Formula  Symmetry  System  Theory  Result
ordered AlSe0.5S0.5  -  nanosheet  PBE+D3(BJ)  electron affinity 3.92 eV
InAl2BSb4  R3m  Si_{B}, 1 in every 4 substituted  PBE+D3  density of states within about 0.4 eV of the Fermi level 0.104 states/eV per atom
BaSrH3NO6  P-6  -  PW91  mean electron mass 3.12 m_e
ordered Ga0.8Al0.2Sb0.4As0.6  Cm  -  optB88-vdW  energy of mixing from Ga4AlSb5 and Ga4AlAs5 in the Imm2 structure 18.57 meV/atom